First-principles data

crystal, symmetry, system, functional, remark, result
tetragonal TiGeO4, I-4m2, -, hybrid DFT (HSE06), -, calculated least direct gap 4.28 eV; calculated band gap with spin-orbit coupling 4.03 eV
ScZrPd, P4/nmm, -, DFT (r2SCAN), -, shear modulus 43 GPa; Young's modulus 114 GPa
VO2(IO3), Pc, "scheme: MBD-FI, parts: layers", HSE06 without dispersion (on r²SCAN+D4's structures), -, exfoliation energy in HSE06 without a dispersion term 9.7 meV/Å²
monoclinic SrCa(O2)(OH)2, C2/m, -, DFT (r2SCAN), -, calculated band gap 3.23 eV
rhombohedral Au2ScInO4, R-3m, -, r²SCAN+rVV10, -, volume 14.1 Å³ per atom
orthorhombic Li12Mg5Zn4S15, Imm2, -, DFT (r2SCAN), -, shear modulus 31 GPa; Young's modulus 77 GPa
orthorhombic Sr7AgCu24O32, Cmmm, -, r²SCAN+U, -, formation energy -1.27 eV per atom
tetragonal BeZnGe2As4, I-4, -, hybrid DFT (HSE06), -, calculated least direct gap 1.59 eV; calculated band gap with spin-orbit coupling 1.19 eV
Mg6IrV11O36, Cm, (100) surface, DFT (r2SCAN), may be polar, surface energy 0.65 J/m²
Na3ScBr6, P21/c, -, r²SCAN+rVV10, -, calculated band gap 3.60 eV
hexagonal BaZnGe, P-6m2, -, DFT (r2SCAN), -, density 5.54 g/cm³; energy above competing phases 5 meV/atom; cohesive energy 3.05 eV/atom; states at Fermi level 0.24 per eV per atom
monoclinic Ge10Se17F6, C2, -, r²SCAN+rVV10, -, formation energy -0.78 eV per atom
hexagonal YNbN2, P6_3/mmc, (10-11) facet, DFT (r2SCAN), -, work function 3.09 eV
Na2Nb4O11, R-3c, -, DFT (r2SCAN), -, formation energy -2.81 eV per atom
W3ReGa2C, Fd-3m, -, DFT (PBEsol), -, volume 13.4 Å³ per atom
Bi23CuAl8O48, P1, -, r²SCANh, -, formation energy -1.69 eV per atom
chalcopyrite ZnSnAs2, I-42d, (110) surface, DFT (r2SCAN), -, adsorption energy of whole H2O in r2SCAN -0.79 eV
monoclinic Y7Sc4AlN12, Cm, -, HSEsol, -, density 5.37 g/cm³; energy above competing phases 134 meV/atom
Bi3TiF13, Cmcm, -, DFT (r2SCAN), -, shear modulus 18 GPa; Young's modulus 46 GPa
GaSi7Te2, Cmc21, -, r²SCAN+D4, -, formation energy -0.05 eV per atom
tetragonal CuBS2, I-42d, substitutional beryllium on the boron site (Be_B), "the study of a defect (r²SCAN+rVV10, against HSE06's band edges)", -, "defect's formation energy in mid-gap, under the growth that favours it -0.32 eV"
orthorhombic Lu2NiSn6, Cmmm, "(151) facet, NSP calculation", DFT (r2SCAN), -, surface energy 0.88 J/m²
orthorhombic LaDy5Al6O18, Pmc2_1, (011) facet, DFT (r2SCAN), may be polar, surface energy 1.93 J/m²
cubic Li3Pr3W2O12, Ia-3d, -, DFT (r2SCAN), -, bulk modulus 132 GPa